formula  space group  case  functional  result
Al2Ru  Fddd, no. 70  uniaxial strain ∥ [010]: +1.2%  PET-OMat-S+D3(BJ) (machine-learned potential)  energy relative to the unstrained cell 1.651 meV/atom; uniaxial stress, positive in tension 3.218 GPa
SnZnAg2S4  P-42c, no. 112  -  GGA-PBEsol  computed band gap 0.3 eV